Simulation summary

Within PBEsol, SmRh3C in R-3m, #166 is found to have a unit-cell parameter a of 5.868 angstrom and a cell parameter along the c axis of 7.185 angstrom.
Within r2SCAN, Ti5SeS3 in Cm, #8 is found to have a mean interatomic distance between selenium and its 6 nearest neighbouring atoms of 2.613 angstrom and a mean interatomic distance between sulfur and its 6 nearest neighbouring atoms of 2.499 angstrom.
A neutral native C interstitial in KBC4N4 in I41/a, #88 (40-atom host supercell) was studied in r2SCAN50, where its calculated maximum bandgap in the neighbourhood of the Fermi energy equals 6.191 eV and its calculated highest occupied to lowest unoccupied eigenvalue gap equals 6.191 eV.
ScTi2Sb in Cmcm, #63 was studied in PBEsol, where its formation energy from the elements equals -0.60 eV/atom.
Within vdW-DF3-opt2, ScNbC2 in P63/mmc, #194 (remark: doubtful: it includes the strain energy of another functional's geometry) is found to have a formation energy from the elements of -0.65 eV/atom.
The (100) surface of Ti3Al in I4/mmm (5.9 Å film) was studied in PBEsol, where its work function equals 3.88 eV.
The (010) surface of Mn2TiS4 in C2/m (4.9 Å film) was studied in SevenNet-l3i5 (machine-learned potential), where its surface energy γ equals 0.44 J/m2.
Within SOGGA, a neutral Ni monovacancy (site 2 of 5) in MnNi14Sn in P4/mmm, #123 (supercell size: 32 atoms, reference: pure elements) (remark: doubtful: it includes the strain energy of another functional's geometry) is found to have a formation enthalpy of 1.75 eV.
A (001) slab of LaTaO4 in I41/a, #88 (thickness t = 8.6 Å) was studied in vdW-DF2, where its calculated VBM–CBM gap equals 3.93 eV.
Within PBEsol, a (10-10) slab of Y2ZrRh3 in P-3m1, #164 (thickness t = 4.1 Å) is found to have a N(E) within ~0.2 eV of EF of 1.014 states/eV per atom.
Sr3PdCu in P21/m, #11 was studied in HSE06, where its calculated VBM–CBM gap equals 0.00 eV.
Within HSE06, the (10-10) surface of La3RhAl3Ge2 in P-62m (6.2 Å film) is found to have a calculated VBM–CBM gap of 0.00 eV.
Within PBEsol, Rh6NiAl5 in Cmmm is found to have a formation energy from the elements of -0.91 eV/atom.
A (11-20)-oriented film of Ge3C (t_film ≈ 7 Å, surface ∥ parent {110}_cubic, outermost Ge → Si) was studied in r2SCAN, where its work function equals 4.71 eV.
A (110) slab of MgTaRuIr in F-43m, #216 (thickness t = 6.6 Å) was studied in HSE06, where its calculated VBM–CBM gap equals 0.00 eV.
Within PBEsol, Zr3Pt in Pm-3n, #223 is found to have a mean atomic volume of 19.5 A^3/atom.
A Ge-on-Ta substitution in gamma-Ba4Ta2O9 in P63/m, #176 (1 of 4 replaced) was studied in SevenNet-l3i5 (machine-learned potential), where its energy of substitution equals 6.22 eV.
An In-on-Al substitution in CrAlF6 in P-31c, #163 (1 of 6 replaced) was studied in r2SCAN, where its unit-cell parameter a equals 4.775 angstrom, its cell parameter along the c axis equals 8.826 angstrom, its average nearest-neighbor distance at the 6-coordinate dopant site equals 2.048 angstrom and its volumetric strain based on volume per atom equals 3.261 %.
Rb2Al2As2O in P-1 was studied in SevenNet-0+D3(BJ) (machine-learned potential), where its mean atomic volume equals 24.2 A^3/atom.
Within rev-vdW-DF2, Ti2Mo2AlC3 in P3m1, #156 (remark: doubtful: it includes the strain energy of another functional's geometry) is found to have a formation energy from the elements of -0.54 eV/atom.
An In-on-Al substitution in Ta3Al2C in P4132, #213 (1 of 8 replaced) was studied in r2SCAN, where its energy of substitution equals 1.06 eV.
Within PBEsol, a (101) slab of RuNi2Ga3 in P4/mmm, #123 (thickness t = 8.4 Å) is found to have a work function of 4.60 eV.
Cu2SiS3 in Fdd2 was studied in r2SCAN, where its mean atomic volume equals 17.4 A^3/atom.
Within LDA, Au2N4TeSe in P1, #1 (remark: doubtful: it includes the strain energy of another functional's geometry) is found to have a formation energy referenced to the P-1 phases of AuN2Te and AuN2Se of 2.526 meV per atom.
Within PBEsol, Cs2IrCl4I2 in I4/mmm (remark: doubtful) is found to have a formation energy from the elements of -1.17 eV/atom.
Within PBEsol, a neutral Nb monovacancy (site 3 of 7) in TaNb15 in Cmmm, #65 (32-atom host supercell) is found to have a N(E) within ~0.4 eV of EF of 1.344 states/eV per atom.
Lu2Ge2O7 in C2/m was studied in MACE-MPA-0 (machine-learned potential), where its bulk elastic modulus equals 142 GPa.
Within PBEsol, a neutral P vacancy (site 7 of 8) in InGaP2 in R3m (48-atom cell) (remark: doubtful) is found to have a cell spin magnetic moment of 0.375 μB and a largest local spin magnetic moment μ_spin of 0.030 μB.
Within MS0, a Pt-on-Ag substitution in TiMo5IrAg in Pmm2, #25 (1 of 4 replaced) is found to have a N(E) within ~0.4 eV of EF of 0.935 states/eV per atom.
Within HISS, Zr2MoSi2 in P4/mbm, #127 is found to have a calculated VBM–CBM gap of 0.00 eV.
Within HISS, LiRaAgAs2 in I-4m2 is found to have a calculated VBM–CBM gap of 0.00 eV.
Sc4TiO4Se4 in C2/m, #12 was studied in MACE-MPA-0 (machine-learned potential), where its wavenumber of the lowest-lying optical phonon at the Brillouin zone centre (negative if imaginary) equals 46.84 cm-1.